Calculated properties

Within PBEsol+DMFT, the (10-10) Y₃NiAl₃Ge₂ surface (P-62m) (t_film = 6.0 Å) is found to have a computed electronic band gap of 0.00 eV.
Within HSEsol, Sb₅Se₈ (F-43m) is found to have a computed electronic band gap of 0.00 eV.